Computed values

Crystal & Symmetry & Method & Result & measured \\
\hline
rhombohedral Zn2SeTe & R3m & PBE & B0 49 GPa & - \\
cubic NbC (niobium(IV) carbide) & F-43m & PET-OMAD-S (machine-learned potential) & E_f 0.04 eV atom⁻¹ & NbC (fcc, Fm-3m): formation enthalpy = -139.8 kJ/mol (298 K) \\